DFT results

DFT (r2SCAN) predicts that interstitial O at the Σ5 (210)[001] symmetric tilt grain boundary in fcc Cu (1 O per 0.14 nm² of GB, tension ⊥ GB, 0 K, fixed lateral cell, 30-site bicrystal, min. lateral size 3.6 Å, GB–GB distance 12 Å) (remark: not checked against measurements) has a last normal stress before it first gives way of 0.8 GPa.
DFT-PBEsol predicts that the interstitially C-doped Σ3 (111)[1$\bar{1}$0] symmetric tilt GB in bcc Mo (1 C per 0.17 nm² of GB, tension ⊥ GB, 0 K, fixed lateral cell, 30-site bicrystal, min. lateral size 4.5 Å, GB–GB distance 14 Å) (remark: not checked against measurements) has a last normal stress before it first gives way of 37.3 GPa.